DFT results

initially clean anatase TiO2(101) after substitution of 7.8 O atoms per nm², each by 2 F, surface area of 1.16 nm² per cell by HSE06//r²SCAN+rVV10 (remark: a rebuilt layer, which a real surface needn't reach) => valence band edge of the slab, referenced to the vacuum level -10.41 eV, LUMO energy of the slab with respect to the vacuum level -6.51 eV
aminated m-HfO2(001) slab carrying bridge-bonded NH2 (3.8 nm⁻²) and bridge-bonded OH (3.8 nm⁻²), A = 1.06 nm² per cell by r²SCAN+rVV10 (remark: the slab has a lower form) => energy of the highest occupied electronic state of the slab with respect to the vacuum level -6.02 eV, lowest unoccupied level of the slab relative to vacuum -1.75 eV